Within MS0, K2Cu3Ge5O14 (P-1) is found to have a largest atomic spin magnetic moment of 0.706 Bohr magnetons.
Within r2SCAN, HfSbTe(100) (Immm) (5.8 Å thick layer) (remark: doubtful) is found to have a D(E) averaged from about 0.2 eV below to about 0.2 eV above EF of 0.367 states/eV per atom.
O_S in AgCd2TlS4 (I-42m) (sublattice concentration 1/16) was studied in SevenNet-l3i5+D3(BJ) (machine-learned potential), where its energy of substitution equals -0.32 eV.
Within r2SCAN, Ga_Si (6-fold site) in BaAu6Si8 (R-3) (sublattice concentration 1/16) is found to have an a of 9.081 angstrom, a c lattice constant of 12.19 angstrom, a ⟨d⟩ from the doped site to its 6 NNs of 2.557 angstrom and a ΔV/V (per-atom volumes) of 0.780 %.